First-principles data

DFT-r2SCAN predicts that MnBe3 in P4/mmm has a formation energy of -0.11 eV per atom.